First-principles data

Q: What does rev-vdW-DF2 give for an isolated sheet of lead bromide PbBr2 (two layers, turned 180°, Br over a deeper Br)?
A: The electron affinity (EA) is 4.50 eV.

Task: estimate the GGA-PBE result for an isolated sheet of molybdenum selenide MoSe2 (two layers, turned 180°, Se over a hollow).
Answer: electron affinity (EA) 3.92 eV

Task: estimate the r²SCAN result for an isolated sheet of InSScTe2 (remark: doubtful).
Answer: electron affinity (EA) 4.69 eV

Q: What does LDA give for an isolated sheet of molybdenum sulfide MoS2 (two layers, parallel, S over S)?
A: The electron affinity (EA) is 4.39 eV.

Q: What does GGA-PBE give for an isolated sheet of platinum selenide PtSe2 (two layers, parallel, Se over Pt)?
A: The electron affinity (EA) is 4.35 eV.

Task: estimate the GGA-PBE result for an isolated sheet of cadmium iodide CdI2.
Answer: electron affinity (EA) 3.83 eV

Task: estimate the MS2 result for an isolated sheet of BiSbSe3 (two layers, turned 180°, Se over a deeper Se) (remark: doubtful).
Answer: electron affinity (EA) 4.92 eV

Task: estimate the LDA result for an isolated sheet of platinum telluride PtTe2 (two layers, parallel, Te over Te).
Answer: electron affinity (EA) 4.49 eV